Computed values

Formula; Space group; Functional; Result
AuTi₂ZrN; P4/mmm; DFT-r2SCAN; "4d orbital population per Zr atom (occupied states) 3.0; EF-referenced center of mass of the occupied Zr 4d partial DOS -2.60 eV; 3d orbital population per Ti atom (occupied states) 2.8; EF-referenced center of mass of the occupied Ti 3d partial DOS -1.90 eV; 5d orbital population per Au atom (occupied states) 9.5; EF-referenced center of mass of the occupied Au 5d partial DOS -5.11 eV"
Na6OBr4; R-3c; DFT-r2SCAN; "2p orbital population per O atom (occupied states) 5.5; normalized first moment of the occupied O 2p projected density of states about the VBM -0.33 eV; 4p orbital population per Br atom (occupied states) 5.7; normalized first moment of the occupied Br 4p projected density of states about the VBM -3.15 eV"
In₂Cs₈O₇; P2₁/c; r²SCAN+rVV10; "5p orbital population per Cs atom (occupied states) 5.9; normalized first moment of the occupied Cs 5p projected density of states about the VBM -7.93 eV; 5s orbital population per In atom (occupied states) 0.7; normalized first moment of the occupied In 5s projected density of states about the VBM -5.12 eV; 5p orbital population per In atom (occupied states) 0.9; normalized first moment of the occupied In 5p projected density of states about the VBM -1.95 eV"
RbUI2Br8; P-1; r²SCAN+rVV10; "4p orbital population per Rb atom (occupied states) 6.0; normalized first moment of the occupied Rb 4p projected density of states about the VBM -9.81 eV; 6d orbital population per U atom (occupied states) 2.5; 5f orbital population per U atom (occupied states) 2.8; normalized first moment of the occupied U 5f projected density of states about the VBM -1.05 eV; 5p orbital population per I atom (occupied states) 4.9"
Cs2PaPuS4; P2/m; r²SCAN+rVV10; "5f orbital population per Pu atom (occupied states) 5.5; EF-referenced center of mass of the occupied Pu 5f partial DOS -0.87 eV; 3p orbital population per S atom (occupied states) 4.7; EF-referenced center of mass of the occupied S 3p partial DOS -3.99 eV"
SnPt₂Ba; Pnma; DFT-r2SCAN; "5p orbital population per Ba atom (occupied states) 6.0; EF-referenced center of mass of the occupied Ba 5p partial DOS -13.52 eV; 5d orbital population per Pt atom (occupied states) 9.2; EF-referenced center of mass of the occupied Pt 5d partial DOS -3.03 eV; 5s orbital population per Sn atom (occupied states) 1.5; EF-referenced center of mass of the occupied Sn 5s partial DOS -7.83 eV"
ScMnRbF₆; P312; r²SCAN+U; "4p orbital population per Rb atom (occupied states) 6.0; normalized first moment of the occupied Rb 4p projected density of states about the VBM -8.85 eV; 3d orbital population per Mn atom (occupied states) 5.1; normalized first moment of the occupied Mn 3d projected density of states about the VBM -1.57 eV; 3d orbital population per Sc atom (occupied states) 1.0; normalized first moment of the occupied Sc 3d projected density of states about the VBM -4.61 eV"
AgSbF₆; Fm3̄m; DFT-r2SCAN; "2p orbital population per F atom (occupied states) 5.6; normalized first moment of the occupied F 2p projected density of states about the VBM -4.29 eV"
In2Pa2S5; Cmce; r²SCAN+rVV10; "3p orbital population per S atom (occupied states) 4.4; EF-referenced center of mass of the occupied S 3p partial DOS -3.93 eV"
SrTiAs₂O₈; C2/m; DFT-r2SCAN; "3d orbital population per Ti atom (occupied states) 1.9; normalized first moment of the occupied Ti 3d projected density of states about the VBM -3.53 eV; 4s orbital population per As atom (occupied states) 0.5; normalized first moment of the occupied As 4s projected density of states about the VBM -8.30 eV; 4p orbital population per As atom (occupied states) 1.1; normalized first moment of the occupied As 4p projected density of states about the VBM -4.60 eV"
GaIn₂LaBr₆; R3; r²SCAN+rVV10; "4s orbital population per Ga atom (occupied states) 1.9; normalized first moment of the occupied Ga 4s projected density of states about the VBM -3.09 eV; 4p orbital population per Ga atom (occupied states) 0.9; 4p orbital population per Br atom (occupied states) 5.4; normalized first moment of the occupied Br 4p projected density of states about the VBM -2.32 eV"
In₃Sc₅Ca; P6₃/mcm; DFT-r2SCAN; "3d orbital population per Sc atom (occupied states) 1.8; EF-referenced center of mass of the occupied Sc 3d partial DOS -1.20 eV; 5s orbital population per In atom (occupied states) 1.3; EF-referenced center of mass of the occupied In 5s partial DOS -5.78 eV; 5p orbital population per In atom (occupied states) 3.0; EF-referenced center of mass of the occupied In 5p partial DOS -1.76 eV"
Pd₆Co₂Cr; Fmmm; DFT-r2SCAN; "3d orbital population per Cr atom (occupied states) 4.9; EF-referenced center of mass of the occupied Cr 3d partial DOS -2.14 eV; 3d orbital population per Co atom (occupied states) 7.6; EF-referenced center of mass of the occupied Co 3d partial DOS -2.77 eV; 4d orbital population per Pd atom (occupied states) 9.3; EF-referenced center of mass of the occupied Pd 4d partial DOS -2.97 eV"
C₂₂H₃₆CdN₆O₁₀S₄; P1̄; r²SCAN+rVV10; "2p orbital population per C atom (occupied states) 2.7; normalized first moment of the occupied C 2p projected density of states about the VBM -5.63 eV; 2p orbital population per O atom (occupied states) 4.5; normalized first moment of the occupied O 2p projected density of states about the VBM -3.54 eV; 3p orbital population per S atom (occupied states) 4.4; normalized first moment of the occupied S 3p projected density of states about the VBM -1.67 eV"
BaInGe2S6; C2/c; r²SCAN+rVV10; "5p orbital population per Ba atom (occupied states) 6.0; EF-referenced center of mass of the occupied Ba 5p partial DOS -13.37 eV; 5s orbital population per In atom (occupied states) 0.9; EF-referenced center of mass of the occupied In 5s partial DOS -7.61 eV; 5p orbital population per In atom (occupied states) 1.5; 4s orbital population per Ge atom (occupied states) 1.3"
Ta₇GdO₁₉; P6̄c2; DFT-r2SCAN; "5d orbital population per Gd atom (occupied states) 1.0; normalized first moment of the occupied Gd 5d projected density of states about the VBM -2.77 eV; 4f orbital population per Gd atom (occupied states) 7.1; normalized first moment of the occupied Gd 4f projected density of states about the VBM -2.79 eV; 5d orbital population per Ta atom (occupied states) 2.3; normalized first moment of the occupied Ta 5d projected density of states about the VBM -3.77 eV"
Eu₃WO₉B; P6₃; DFT-r2SCAN; "2p orbital population per B atom (occupied states) 1.0; normalized first moment of the occupied B 2p projected density of states about the VBM -4.35 eV; 2p orbital population per O atom (occupied states) 4.8; normalized first moment of the occupied O 2p projected density of states about the VBM -2.58 eV"
Pd₈ScTe₂; Immm; DFT-r2SCAN; "3d orbital population per Sc atom (occupied states) 1.6; EF-referenced center of mass of the occupied Sc 3d partial DOS -2.81 eV; 4d orbital population per Pd atom (occupied states) 9.3; EF-referenced center of mass of the occupied Pd 4d partial DOS -2.96 eV; 5s orbital population per Te atom (occupied states) 1.7; EF-referenced center of mass of the occupied Te 5s partial DOS -12.77 eV"
AlCoPa; P6̄2m; DFT-r2SCAN; "3p orbital population per Al atom (occupied states) 2.0; EF-referenced center of mass of the occupied Al 3p partial DOS -2.80 eV"
AsSF; P2₁/m; r²SCAN+rVV10; "4s orbital population per As atom (occupied states) 1.7; normalized first moment of the occupied As 4s projected density of states about the VBM -9.21 eV; 4p orbital population per As atom (occupied states) 2.0; normalized first moment of the occupied As 4p projected density of states about the VBM -3.65 eV; 3p orbital population per S atom (occupied states) 4.2; normalized first moment of the occupied S 3p projected density of states about the VBM -2.27 eV"
VLaO₄; P2₁/c; DFT-r2SCAN; "2p orbital population per O atom (occupied states) 4.7; normalized first moment of the occupied O 2p projected density of states about the VBM -1.84 eV"
IrFePuU; F4̄3m; DFT-r2SCAN; "5f orbital population per Pu atom (occupied states) 5.4; EF-referenced center of mass of the occupied Pu 5f partial DOS -1.05 eV; 3d orbital population per Fe atom (occupied states) 6.5; EF-referenced center of mass of the occupied Fe 3d partial DOS -2.90 eV; 5d orbital population per Ir atom (occupied states) 7.6; EF-referenced center of mass of the occupied Ir 5d partial DOS -3.27 eV"
InCdLi₆; Amm2; DFT-r2SCAN; "4d orbital population per Cd atom (occupied states) 10; EF-referenced center of mass of the occupied Cd 4d partial DOS -8.85 eV; 5s orbital population per In atom (occupied states) 1.5; EF-referenced center of mass of the occupied In 5s partial DOS -5.24 eV; 5p orbital population per In atom (occupied states) 3.4; EF-referenced center of mass of the occupied In 5p partial DOS -1.38 eV"
PdCo₄Hf₅; P4/mmm; DFT-r2SCAN; "5d orbital population per Hf atom (occupied states) 3.1; EF-referenced center of mass of the occupied Hf 5d partial DOS -2.66 eV; 3d orbital population per Co atom (occupied states) 7.7; EF-referenced center of mass of the occupied Co 3d partial DOS -2.58 eV; 4d orbital population per Pd atom (occupied states) 9.2; EF-referenced center of mass of the occupied Pd 4d partial DOS -4.03 eV"
Sn₂Zn₂La; I4/mmm; DFT-r2SCAN; "5d orbital population per La atom (occupied states) 2.3; EF-referenced center of mass of the occupied La 5d partial DOS -2.72 eV; 4f orbital population per La atom (occupied states) 0.2; EF-referenced center of mass of the occupied La 4f partial DOS -1.31 eV; 3d orbital population per Zn atom (occupied states) 10; EF-referenced center of mass of the occupied Zn 3d partial DOS -8.00 eV"
InZnZrMg; Pmmm; DFT-r2SCAN; "4d orbital population per Zr atom (occupied states) 3.6; EF-referenced center of mass of the occupied Zr 4d partial DOS -1.55 eV; 3d orbital population per Zn atom (occupied states) 10; EF-referenced center of mass of the occupied Zn 3d partial DOS -7.15 eV; 5s orbital population per In atom (occupied states) 1.4; EF-referenced center of mass of the occupied In 5s partial DOS -5.97 eV"
BaZn2Sn2; I4/mmm; DFT-r2SCAN; "5p orbital population per Sn atom (occupied states) 3.8; EF-referenced center of mass of the occupied Sn 5p partial DOS -2.70 eV"
BiAgPd₁₄; P4/mmm; DFT-r2SCAN; "6p orbital population per Bi atom (occupied states) 2.9; EF-referenced center of mass of the occupied Bi 6p partial DOS -4.66 eV"
PbSrSiO₄; P2₁2₁2₁; DFT-r2SCAN; "6s orbital population per Pb atom (occupied states) 1.8; normalized first moment of the occupied Pb 6s projected density of states about the VBM -5.39 eV; 6p orbital population per Pb atom (occupied states) 1.0; normalized first moment of the occupied Pb 6p projected density of states about the VBM -2.66 eV; 3p orbital population per Si atom (occupied states) 0.9; normalized first moment of the occupied Si 3p projected density of states about the VBM -3.76 eV"
BiHo₂Li₃Se₆; C2/m; DFT-r2SCAN; "5d orbital population per Ho atom (occupied states) 1.8; 6s orbital population per Bi atom (occupied states) 2.0; normalized first moment of the occupied Bi 6s projected density of states about the VBM -9.76 eV; 6p orbital population per Bi atom (occupied states) 2.2; 4p orbital population per Se atom (occupied states) 4.8; normalized first moment of the occupied Se 4p projected density of states about the VBM -1.82 eV"
Hf₃CoS₆; R3̄; DFT-r2SCAN; "3d orbital population per Co atom (occupied states) 7.7; EF-referenced center of mass of the occupied Co 3d partial DOS -2.15 eV; 5d orbital population per Hf atom (occupied states) 2.8; 3p orbital population per S atom (occupied states) 4.6; EF-referenced center of mass of the occupied S 3p partial DOS -4.48 eV"
Rh5Pt6In; Cmmm; DFT-r2SCAN; "5p orbital population per In atom (occupied states) 2.2; EF-referenced center of mass of the occupied In 5p partial DOS -4.47 eV"